DFT results

Formula  Case  Theory  Remark  Result
GaN(10-10) with each topmost Ga capped by one NH2 and each topmost N by one H  etch step *Ga + *NH2 + HF(g) → *Ga-F + NH3(g) (HF turning NH2 into NH3), simulation cell of 0.99 nm²  RPBE//r²SCAN+rVV10  not checked against measurements; a barrierless path may exist; a higher saddle may lie on the way; the saddle covers only a later part of the step  activation barrier (from the start of the path) 0.62 eV; transition-state energy (relative to the separated reactants) -0.11 eV
OH-terminated amorphous SiO2 (4.1 OH/nm²)  reaction O-H* + SiMe3(NEt2) → O-SiMe2(NEt2)* + CH4 (first ligand exchange), A = 1.45 nm² per surface cell  HSE06-D3(BJ)//r²SCAN+rVV10  r2SCAN+rVV10 missed its lab check on barriers; one patch of a glass that a learned potential made  activation barrier (from the adsorbed state) 1.55 eV; transition-state energy (relative to the separated reactants) 0.43 eV; reverse barrier (from the adsorbed products) 2.39 eV; overall barrier (largest rise from any state to a later one, desorption included) 1.55 eV
amorphous Si3N4 with 4.3 NH2 and 4.3 NH per nm²  reaction N-H* + LaCp3 → N-La(C5H5)2* + CpH (LaCp3 = tris(cyclopentadienyl)lanthanum), 1.16 nm² cell  r²SCAN+rVV10  this method missed its lab check on barriers; crowded by its periodic images; its edge-sharing tetrahedra may be unusually reactive; one patch of a glass that a learned potential made; the slab has a lower form  activation barrier (from the adsorbed state) 1.04 eV; transition-state energy (relative to the separated reactants) -0.51 eV
hydroxylated monoclinic ZrO2(-111) with 4.5 bridging OH nm⁻²  reaction C4H12NOSi* + H2 → C4H13NOSi + H* at a full inhibitor layer of bis(dimethylamino)dimethylsilane (bound by SiMe2(NMe2)2 + H* → SiC4H12N* + C2H7N; 2.3 per nm²), A = 1.33 nm² per cell  rev-vdW-DF2//r²SCAN+rVV10  r2SCAN+rVV10 missed its lab check on layers' densities and losses; a higher saddle may lie on the way  activation barrier (from the adsorbed state) 1.70 eV; transition-state energy (relative to the separated reactants) 1.62 eV
amorphous Al2O3 with 7.2 OH per nm²  reaction Mo(C6H6)2 → Mo(C6H6)* + C6H6 at a full inhibitor layer of bis(dimethylamino)dimethylsilane (bound by SiMe2(NMe2)2 + H* → SiC4H12N* + C2H7N; 1.8 per nm²), 1.11 nm² cell  HSE06-D3(BJ)//r²SCAN+rVV10  not checked against measurements; from a constrained structure, not a true saddle; one patch of a glass that a learned potential made; the slab has a lower form  activation barrier (from the adsorbed state) 1.78 eV
Al2SiO5 in the amorphous state  reaction Si-O + NH3 → Si-NH2 + H-O of one molecule with one Si-O bond, arithmetic mean across 3 typical bonds  PBE0-D3(BJ) on r²SCAN+rVV10 geometries  barely checked against measurements; a learned potential made the glass; probably about 0.2 eV too low, to judge by coupled cluster on molecules; the search is unsure in glasses with a metal; at some sites the attacked bond doesn't fully break; includes the molecule's move from another atom, where it may react more easily; at some sites a higher saddle may lie on the way  activation barrier (from the molecule's lowest state beside the bond) 2.49 eV
hydroxylated hexagonal La2O3(0001) (10.0 OH nm⁻²)  reaction O-H* + HfCl4 → O-HfCl3* + HCl (first ligand exchange), A = 1.20 nm² per surface cell  ωB97M-V//r²SCAN+rVV10  r2SCAN+rVV10 missed its lab check on barriers; a higher saddle may lie on the way; a lower path may exist; other bonds change too; the saddle may be that of another motion  activation barrier (from the adsorbed state) 2.03 eV; transition-state energy (relative to the separated reactants) -2.00 eV; reverse barrier (from an intermediate) 2.00 eV
otherwise H-terminated Si(110)  reaction Ga(CH3)3(g) → Ga(CH3)2* + CH3* (dissociative adsorption) at two bonded surface atoms (bare Si and bare Si), A = 1.25 nm² per surface cell  HSE06-D3(BJ)//r²SCAN+rVV10  r2SCAN+rVV10 missed its lab check on barriers; the saddle may be that of another motion  activation barrier (from the adsorbed state) 0.01 eV; transition-state energy (relative to the separated reactants) -0.76 eV; reverse barrier (from an intermediate) 2.23 eV; overall barrier (largest rise from any state to a later one) 0.01 eV
otherwise clean silicon (001)-(2×1) surface whose top atomic layer is germanium  reaction GeH3* → GeH2* + H* (decomposition of an adsorbed fragment; the group's H moves to a surface Ge atom that is three or more bonds from its site, and its Ge atom bonds to a surface Ge atom that is two bonds from its site) at the two atoms of one dimer (Ge-GeH3 and Ge-H), A = 2.36 nm² per surface cell  HSE06-D3(BJ)//r²SCAN+rVV10  r2SCAN+rVV10 missed its lab check on barriers; a state with two lone dangling bonds may have a lower, spin-polarized form  activation barrier 1.18 eV; reverse barrier 1.16 eV
bare Ir(111)  reaction Cu(acac)2 → Cu(acac)* + acac* (dissociative adsorption), 1.02 nm² cell  rev-vdW-DF2//r²SCAN+rVV10  r2SCAN+rVV10 missed its lab check on barriers; a higher saddle may lie on the way; a lower path may exist; crowded by its periodic images; the saddle covers only a later part of the step  activation barrier (from the start of the path) 0.08 eV; transition-state energy (relative to the separated reactants) -2.18 eV; reverse barrier 0.24 eV; overall barrier (largest rise from any state to a later one) 0.08 eV
Si2N2O in the amorphous state  reaction Si-N + NH3 → Si-NH2 + H-N of one molecule with one Si-N bond, at the bond site of the lowest-energy saddle point identified  PBE0-D3(BJ) on r²SCAN+rVV10 geometries  barely checked against measurements; a learned potential made the glass; probably about 0.2 eV too low, to judge by coupled cluster on molecules  activation barrier (from the molecule's lowest state beside the bond) 0.42 eV
pristine Ru(0001)  reaction MoOF4 → MoF4* + O*, A = 1.01 nm² per cell  optB88-vdW//r²SCAN+rVV10  r2SCAN+rVV10 missed its lab check on barriers; a lower path may exist; a structure isn't fully relaxed; an unconfirmed saddle; the adsorbed molecule has a nearly broken bond  activation barrier (from the adsorbed state) 0.39 eV